DFT results

Task: estimate the RPA@r²SCAN result for indium thiobromide (space group P3m1).
Answer: heat of formation -1.0 eV atom⁻¹

Task: estimate the rev-vdW-DF2 result for Na₂AgAsTe₄ (space group I-4).
Answer: heat of formation -0.3 eV atom⁻¹

Task: estimate the PET-OMat-S (machine-learned potential) result for Pb₃SeTe₂ (space group C2/c).
Answer: heat of formation -0.5 eV atom⁻¹

Task: estimate the r²SCAN+SOC result for SrPd₂SiP (space group I4mm).
Answer: heat of formation -0.9 eV atom⁻¹